DFT results

Within r²SCAN+rVV10, Ba-doped antipolar orthorhombic Pbca Hf0.5Zr0.5O2 with 6.25% Ba on the cation sites and 3.12% charge-compensating O vacancies on the O sites (ε_xx = ε_yy = +2% referred to the polar phase's (001) plane, this phase's own lowest-energy orientation, one SQS realization, Hf15Zr15Ba2O62) (remark: not checked against measurements) is found to have a shortest edge length of the pseudo-cubic unit cell of 4.955 angstrom, a b_pc (a_pc ≤ b_pc ≤ c_pc) of 5.136 angstrom and a length of the longest pseudocubic cell edge of 5.403 angstrom.
Within ωB97X-D3(BJ), the gas-phase protolysis SiH3OCH3 + H2 → SiH4 + CH3OH is found to have a singlet TS entropy relative to isolated reactants (T = 298 K, p = 1 bar) of -113.5 J/(mol K) and a ΔZPE‡ (singlet, relative to separated reactants) of 10.5 kJ/mol.
Within r²SCAN with half a core hole, an O atom (neighbours Zn at 1.87 Å (which has 4 O), Zn at 1.97 Å (4 O), In at 2.03 Å (5 O); 3.18 Å from the defect) at an O vacancy (charge +2; the missing O was bonded to 2 In and 2 Zn; nearest metals In at 2.0 Å, In at 2.2 Å, Zn at 2.7 Å, Zn at 3.2 Å and Zn at 3.7 Å) in amorphous In-Ga-Zn-O (In:Ga:Zn = 1:3:2) (remark: such values missed their lab check; a learned potential made the glass) is found to have a chemical shift of the O K absorption edge onset vs. the same atom with the defect absent of -0.11 eV and an O K-edge absorption centroid shift relative to the same atom without the defect of 0.39 eV.
Within PBEsol ΔSCF on HSE06 geometries, a Zn atom (bonded to 4 O at 1.92 to 2.08 Å; 3.3 Å from the defect's centre; 1.7 Å into the amorphous InGaZnO4 from the interface) at an O vacancy with added 2 H (charge +4; 1.9 Å into the amorphous InGaZnO4 from the interface) in a stack of amorphous Al2O3 on amorphous InGaZnO4 (remark: atoms' shifts narrowly missed their lab check; one small model of the interface; includes a wider rearrangement of the stack; atoms move off their sites; the passivant doesn't stay bonded at the defect) is found to have a Zn 2p core-electron binding energy shift (ΔCEBE), zeroed at the interior average of the amorphous InGaZnO4 film without the defect of 0.87 eV, an initial-state part of ΔE_B(Zn 2p) w.r.t. the mean E_B of interior sites in amorphous InGaZnO4 with the defect absent of 0.71 eV and a final-state shift ΔE_FS(Zn 2p) vs. the mean line inside a-InGaZnO4 without the defect of 0.16 eV.
Within HSE06, Li on Ga's site next to Sc on Ga's site in wurtzite GaN in P63mc (charge -1, spin 1/2, about C1 symmetry, nucleus: N with 3 Ga at 1.94 to 1.95 Å and 1 Li at 2.36 Å, with the most spin) is found to have a ¹⁴N Fermi contact hyperfine constant of 29.1 MHz, a ¹⁴N dipolar HFCC A_dip (A∥ = A_iso + 2A_dip) of 36.5 MHz, an e²Qq/h (¹⁴N) of 4.34 MHz, an asymmetry of the EFG tensor of 0.03, a local spin population from Voronoi analysis of 0.788 electrons and a N_s↑ − N_s↓ in the atom's PAW sphere of 0.020 electrons.
Within r²SCAN+rVV10, a C atom (bonded to 3 H and N; one of 6 alike) of intact adsorbed Al(NMe2)3 on H-covered Ru(0001) (θ = 1 ML, fcc sites) (coverage 0.99 × 10¹⁴ cm⁻²) (remark: a bond of the surface opens) is found to have a shortest C-H bond distance of 1.09 angstrom, a distance from C to its farthest bonded H neighbor of 1.10 angstrom, a C-N bond distance of 1.47 angstrom and a height h above the top non-H atom of the adsorbate-free slab of 3.2 angstrom.
SiCl4* scission to SiCl3* + Cl* over Ni-terminated δ-phase Ni2Si (100) (lattice axes b < a < c) carrying 5.7 preadsorbed CO per nm² (cell cross-section 1.05 nm^2) was studied in optB88-vdW//rev-vdW-DF2 (remark: the same calculation in rev-vdW-DF2 missed its lab check on clean surfaces' barriers; the layer rearranges into a higher form than its reference, and a lower one may exist; it binds differently on the clean surface; the clean surface's value is doubtful), where its ΔΔE_TS (covered − clean, each vs. gas phase) equals 0.53 eV.
Within PBE0-D3(BJ)/SMD//B3LYP-D4, aqueous etching of the Ge-O bond in a Ge(GeH3)(OH)2-OGeH3 cluster modelling native germanium oxide by anionic HF2⁻ (3 added explicit waters, c(etchant) = 1 mol/L, along the associative path) (remark: this method missed its lab check; the change with temperature is unreliable) is found to have a base-10 logarithm of the per-bond Eyring rate in s⁻¹ at 80 °C and an etchant concentration of 1 mol L⁻¹ of 3.9.
Within transition-state theory on RPBE with r²SCAN+rVV10's prefactor, a single Cl adatom on Mg(0001) (remark: the same calculation in r2SCAN+rVV10 missed its lab check on barriers) is found to have an adatom hop rate per path along the easy diffusion direction at 25 °C of 4.9e+10 s⁻¹ and an adatom hop rate per path along the easy diffusion direction at 100 °C of 1.1e+11 s⁻¹.
An O atom (bonded to 1 Ga and 2 Zn; 3.47 Å from the defect) at an O vacancy (charge +2; the missing O was bonded to 4 Zn; nearest metals Zn at 2.1 Å, Zn at 2.6 Å, Zn at 2.7 Å, Zn at 2.8 Å and Zn at 3.4 Å) in amorphous Ga-Zn oxide (Ga:Zn = 1:5) was studied in HSE06 on r²SCAN geometries (remark: such values missed their lab check; a learned potential made the glass), where its ¹⁷O quadrupolar coupling constant C_Q equals 5.23 MHz.
Within DD-PBE0 on HSE06 geometries, a substitutional Mg impurity at the Zr site complexed with a substitutional Ti impurity at the Zr site in monoclinic zirconium dioxide (charge -1, spin 1/2, about C1 symmetry, nucleus: Zr with 7 O at 2.03 to 2.26 Å, 2.21 Å from the atom with the most spin) (remark: this charge is never the stable one; the isotropic part lacks core polarization) is found to have a Zr-91 spin-dipolar hyperfine constant A_dip (A∥ = A_iso + 2A_dip) of 0.58 MHz.
Within HSE06 (relaxed in HSE06), hydrogen interstitial defect in a-In-Sn-O, In/Sn = 9/1 (remark: a learned potential made the glass; not checked against measurements) is found to have a SD over sites of the lowest one-hop proton transfer barrier to another O, charge state +1 of 0.24 eV.
Within r2SCAN, niobium trialuminide in I4/mmm (D0₂₂, (001)[110] shear, other stress components relaxed) is found to have a true shear stress at a shear strain of 1.4% of 1.62 GPa, a true shear stress at a shear strain of 3.5% of 4.04 GPa, a true shear stress at a shear strain of 7% of 7.90 GPa, a true shear stress at a shear strain of 10.5% of 11.5 GPa, a true shear stress at a shear strain of 14% of 14.6 GPa and a true shear stress at a shear strain of 17.5% of 16.9 GPa.
Within HISS, a Si dangling bond (backed by two Si and one Ge, a centre of the Pb family) near the interface of SiO2 on Si0.5Ge0.5(001) strained to Si (0.9 Å into the Si0.5Ge0.5 from interface 1, total charge -1, reaction: Si-H + H in a bond of the channel → bare Si + H2) (remark: one path at one site in one model; the bonds that change differ from those named; the same calculation in HSE06 missed its lab check) is found to have an energy barrier from the initial state to the transition state of 1.11 eV.
Within r2SCAN, the 13 O atoms (those within 4 Å of the defect) at interstitial H (charge -1; as H on metal; nearest metals Zn at 1.8 Å, Ga at 1.8 Å, Zn at 2.2 Å, Zn at 2.5 Å and Zn at 2.7 Å) in amorphous In-Ga-Zn oxide (In:Ga:Zn = 1:1:4) (remark: not checked against measurements; a learned potential made the glass; usually not the lowest form at this charge; without the cell's charged background, about 0.2 eV higher per unit of positive charge) is found to have a mean initial-state ΔE_B(O 1s) relative to the same atoms with no defect of -0.07 eV.
Pt in an interstitial position in zinc blende aluminum phosphide in F-43m was studied in DD-RSH-CAM (remark: a lower state may be missing; this method missed its lab check on levels), where its zero-phonon line for electron capture in charge state +1 equals 1.88 eV, its Franck–Condon relaxation energy on electron trapping by the +1 charge state equals 0.28 eV, its mean phonon energy E_ph for capture of an electron by the +1 charge state equals 40 meV, its classical barrier for nonradiative electron capture in the +1 charge state equals 2.29 eV, its PL peak position for radiative electron capture by the +1 charge state equals 1.60 eV and its PL FWHM (300 K, electron capture, initial charge +1) equals 0.31 eV.
An I atom (bonded to 3 Rh of the surface) of reacted HI (split into I (on Rh) and H (on Rh)) on clean Rh(111) (coverage 1.01 × 10¹⁴ cm⁻²) was studied in PBEsol ΔSCF on r²SCAN+rVV10 geometries (remark: not checked against measurements; other products may be lower), where its BE(I 3d5/2) + Φ(adsorbate-free surface) − BE(I 3d5/2, I bonded to H in HI gas) equals -2.49 eV.
Within PW6B95-D3(BJ)//ωB97X-D3(BJ), the homogeneous gas reaction in which WOF4 and Al(C2H5)3 swap ligands to yield WO(C2H5)F3 and Al(C2H5)2F (remark: not checked against measurements) is found to have a TS enthalpy at 298 K relative to separated reactants (singlet pathway, step 2 of 2) of -67.1 kJ/mol.
Within HSE06, a substitutional Pd impurity at the Hf site in baddeleyite-type hafnia (charge -3, spin 1/2, about C1 symmetry, nucleus: O with 2 Hf at 1.94 to 2.05 Å and 1 Pd at 2.09 Å, 2.09 Å from the atom with the most spin) is found to have an a_iso(¹⁷O) of -46.0 MHz, an anisotropic ¹⁷O hyperfine coupling constant b (A∥ = a + 2b) of -6.65 MHz, a ¹⁷O quadrupole coupling constant of -1.49 MHz, an asymmetry of the EFG tensor of 0.49, a local spin population from Voronoi analysis of 0.042 electrons and a N_s↑ − N_s↓ in the atom's PAW sphere of 0.005 electrons.
Within HSE06 on r²SCAN geometries, MgZnO2 (Pmc2₁) with 12.5% Al substitution for Zn (2.6×10²¹ cm⁻³) (ordered alloy supercell, periodic charge-neutral doping, pristine r2SCAN lattice constants, SOC not included) (remark: not checked against measurements) is found to have a change in VBM energy due to doping, with the host atom cores as reference of -0.113 eV, a band-unfolding weight of the VBM state of 82 %, an Al character at the top of the valence band of 0.1 %, a ΔE_CBM (doped minus undoped, host cores aligned) of -0.347 eV, an unfolded spectral weight of the conduction band minimum of 99 % and a projection of the CBM state onto Al of 2.4 %.
Within r²SCAN+rVV10, the band of the antisymmetric Si-C stretch of C bonded to four Si (mixed with the rock of SiH2 bonded to C and Cl; the higher in wavenumber of 2 such; one mode per cell) at the reacting site after the step SiH2Cl2(g) → SiH2Cl* + Cl* (at the two atoms of one dimer (bare Si and bare C)) on otherwise H-covered Si(001)-2×1 (2.4 nm² cell) (remark: the product may have lower forms) is found to have a harmonic wavenumber of 638 cm-1 and a harmonic freq. (deuterated, H → D) of 616 cm-1.
Within r2SCAN, a Zn atom (bonded to 3 O and 1 H; to 4 O without the defect; 1.72 Å from the defect) at interstitial H (charge -1; as H on metal; nearest metals Ga at 1.7 Å, Zn at 1.7 Å, Zn at 2.7 Å, Ga at 3.3 Å and Ga at 3.3 Å) in amorphous form of InGaZnO4 (remark: not checked against measurements; a learned potential made the glass; usually not the lowest form at this charge; includes a lasting rearrangement of the glass; without the cell's charged background, about 0.2 eV higher per unit of positive charge; with the core hole its sign may differ) is found to have a Zn 1s binding energy shift without final-state effects, relative to the Zn average in the defect-free film of 0.28 eV and an initial-state zinc 1s core-electron binding energy minus that of the same atom without the defect of 0.15 eV.
a (110) superlattice of rock-salt MgO and ZnO (3 and 1 cation planes in turn, stress-free, space group Pmmm, pseudocubic axes a ≤ b, single domain at 0 K and fixed strain) was studied in LDA (remark: not checked against measurements; r2SCAN+rVV10 misses the rise in permittivity seen in real (Be,Mg)O films), where its ⟨ε_s⟩ equals 12.0, its out-of-plane static dielectric constant equals 11.5, its static dielectric constant ε_0 in the a direction equals 12.0, its static κ along the b axis equals 12.0 and its static dielectric constant along c equals 11.8.
Mg at the fcc Cu Σ9 (114)[1-10] symmetric tilt GB (replacing the most tightly squeezed copper atom, one solute atom for every 1.08 nm²) was studied in r2SCAN (remark: this method missed its lab check), where its ΔE_seg (bulk Cu substitutional reference, negative = exothermic segregation) equals 0.10 eV.